With RPBE on rescaled rev-vdW-DF2 geometries, we obtain for a subsurface O interstitial in CoSi2(110) (Co/Si termination) (4 O adatoms per cell (4.9 nm⁻²), the most weakly bound one moved to its preferred subsurface site no deeper than 2.15 Å while the rest remain adsorbed) (remark: the same calculation in rev-vdW-DF2 missed its lab check on pure metals; a whole plane shifted sideways, so it may depend on the slab's size) an E_rel with respect to O_ads of 2.45 eV.